Calculations on a neutral Cs vacancy in Cs2InCrI6 [Fm-3m] (40-atom cell) with r²SCAN+rVV10 (remark: not the ground state; doubtful: the moment doesn't fit the electron count, so bands are partly filled on this k-mesh) yield a total spin moment ms of the cell of 12.04 Bohr magnetons and a largest atomic spin magnetic moment of 3.274 Bohr magnetons.
With HSE06 hybrid DFT, we obtain for Pb_Au in tetragonal Ag1 Au1 H6 Rb2 [I4/mmm] (site fraction 1/4) a computed energy of the lowest unoccupied state relative to the highest occupied state of 0.000 eV.
With DFT (PBEsol), we obtain for rhombohedral Pt3 Te8 [R-3] an electronic density of states near the Fermi level (within about 0.4 eV) of 0.484 states/eV per atom, a G_VRH of 36.78 GPa, a Young's modulus E in the Hill approximation of 94.51 GPa, an elastic tensor component C11 of 109.2 GPa, an elastic tensor component C12 of 45.71 GPa and an elastic tensor component C13 of 53.50 GPa.
With r²SCAN+SOC, we obtain for the (10-10) surface of Mg2Ga [P-62m] (6.7 Å film) (remark: doubtful) an electronic density of states near the Fermi level (within about 0.2 eV) of 0.268 states/eV per atom.
With DFT (PBEsol), we obtain for the (100) surface plane of tetragonal Ga1 Sc1 Ta1 [P4/nmm] (film 9.7 angstroms in thickness) a surface energy γ of 2.07 J/m2.
With r2SCAN meta-GGA, we obtain for Pt substituting for Sb (site 1 of 2) in hexagonal GeSb4Te7 [P-3m1] (1 in 16) (remark: doubtful: it includes the strain energy of another functional's geometry) a substitution energy of 0.44 eV.
With r2SCAN meta-GGA, we obtain for Ag_Mo in tetragonal Mo2 Nb1 Ti1 [P4/mmm] (site fraction 1/16) (remark: doubtful) a substitution energy of 0.33 eV.
With r2SCAN meta-GGA, we obtain for a neutral Co vacancy in Co2PtNiAl4 [R-3m] (32-atom cell) (remark: doubtful) an average outward displacement of the defect's nearest neighbors of -0.007 angstrom and a largest host-atom relaxation distance of 0.051 angstrom.
With HSE06 hybrid DFT, we obtain for Cd_Mg in trigonal Al4 Mg1 Sr1 [P-3m1] (site fraction 1/9) (remark: doubtful) a substitution energy of 0.42 eV.
With optB88-vdW, we obtain for Cu substituting for Ir in Ca3Ir4Si4 [I-42m] (1 in 12) (remark: doubtful: it includes the strain energy of another functional's geometry) a substitution energy of 1.32 eV.
With BLYP, we obtain for Mo_Co in tetragonal Co2 Si2 Zr1 [I4/mmm] (site fraction 1/10) (remark: doubtful: it includes the strain energy of another functional's geometry) a substitution energy of 1.69 eV.
With AM05, we obtain for tetragonal Co4 Fe4 Ni5 [I4/m] an electronic density of states near the Fermi level (within about 0.4 eV) of 0.957 states/eV per atom, a spin polarisation near the Fermi level of -61.02 % and a largest atomic spin magnetic moment of 2.701 Bohr magnetons.
Calculations on tetragonal Mo6 Nb1 Ta1 [P4/mmm] with HSEsol yield an electronic density of states near the Fermi level (within about 0.4 eV) of 0.407 states/eV per atom.
With DFT (PBEsol), we obtain for the (001) surface plane of monoclinic In3 Pd2 Sr2 [C2/m] (film 7.0 angstroms in thickness) a work function of 3.98 eV.
Calculations on Cr substituting for Ti in rock-salt TiN [Fm-3m] (1 in 16) with HSE06 hybrid DFT (remark: doubtful) yield a total spin moment ms of the cell of 3.079 Bohr magnetons.
Calculations on Mo_Ni in cubic Ni1 Si2 [Fm-3m] (site fraction 1/16) with rVV10 yield a substitution energy of 1.20 eV.
Calculations on a neutral Al vacancy in InAlPSb [Pmc21] (32-atom cell, from the pure elements) with DFT (PBEsol) (remark: doubtful) yield a defect formation enthalpy ΔHf of 2.63 eV.
With r2SCAN meta-GGA, we obtain for the (100) surface plane of tetragonal Ca1 Ir1 Ta1 [P4/nmm] (film 6.7 angstroms in thickness) an electronic density of states near the Fermi level (within about 0.2 eV) of 1.184 states/eV per atom.
With HSE06 hybrid DFT, we obtain for Ba2Cu3O5 [Immm] an electronic density of states near the Fermi level (within about 0.2 eV) of 0.205 states/eV per atom.
Calculations on the (10-10) surface plane of rhombohedral Au1 In2 Sb1 Sn2 [R-3m] (film 9.2 angstroms in thickness) with WC yield a work function of 4.15 eV.
With r2SCAN meta-GGA, we obtain for Ga_B in hexagonal B1 O3 Tl3 [P6_3/m] (site fraction 1/4) a substitution energy of 2.75 eV.
With PET-OMat-S (machine-learned potential), we obtain for the (100) surface plane of tetragonal Cr1 Ge1 O4 [I4_1md] (film 9.3 angstroms in thickness) a surface energy γ of 0.75 J/m2.
With HISS+SOC, we obtain for a slab cut parallel to the (11-20) plane of Mg1 P2 Zn2 (thickness: approx. 8 Å, indexing: ordered cell, substitution: Be for outermost Zn) an EA of 3.36 eV.
Calculations on tetragonal Mg1 Sn2 Y1 [I4/mmm] with DFT-LDA yield an electronic density of states near the Fermi level (within about 0.2 eV) of 0.445 states/eV per atom and a mean Fermi speed of 6.452 10⁵ m/s.
Calculations on the (100) surface of Hf2Zr3Rh3 [Immm] (5.1 Å film) with HSEsol yield an electronic density of states near the Fermi level (within about 0.2 eV) of 0.508 states/eV per atom.
With r2SCAN meta-GGA, we obtain for SrSbO2Cl [P21/m] an electron band mass of 0.94 m₀.
With DFT (PBEsol), we obtain for the (11-20) surface of HfPd2P2 [P-3m1] (3.9 Å film) an electronic density of states near the Fermi level (within about 0.2 eV) of 0.564 states/eV per atom.
With r2SCAN meta-GGA, we obtain for the (001) surface plane of monoclinic Al1 O4 V1 [C2/m] (film 6.0 angstroms in thickness) an ionization energy of 7.39 eV.
Calculations on tetragonal Cr1 Mo4 Nb1 [P4/mmm] with HSE06 hybrid DFT (remark: doubtful: it includes the strain energy of another functional's geometry) yield a heat of formation of 0.16 eV/atom.
Calculations on neutral Y_Ag in trigonal Ag1 S2 Y1 [P3m1] (supercell size: 36 atoms, reference: pure elements) with AM05 (remark: doubtful: it includes the strain energy of another functional's geometry) yield a defect formation enthalpy ΔHf of -1.40 eV.
Calculations on 1T-TiSe2 with mBEEF yield an electronic density of states near the Fermi level (within about 0.4 eV) of 0.268 states/eV per atom.
With DFT-LDA, we obtain for Ni_Si in hexagonal Ba1 Si2 [P6/mmm] (site fraction 1/24) (remark: doubtful: it includes the strain energy of another functional's geometry) a substitution energy of -1.07 eV.